DFT results

Q: What does r²SCAN + spin-orbit coupling give for C12H17KO (P21)?
A: The spin splitting ΔE<sub>VB</sub> is 0.00 meV and the conduction band spin-splitting energy is 0.00 meV.

Task: estimate the r²SCAN+rVV10 result for CsEuMgTe3 (Cmcm, orthorhombic).
Answer: n(Cs 5p) per atom summed over filled states 6.0, centroid of the occupied Cs 5p PDOS (E<sub>F</sub> = 0) -8.14 eV, n(Eu 5d) per atom summed over filled states 1.8, n(Eu 4f) per atom summed over filled states 6.6, centroid of the occupied Eu 4f PDOS (E<sub>F</sub> = 0) -0.64 eV and n(Te 5s) per atom summed over filled states 1.8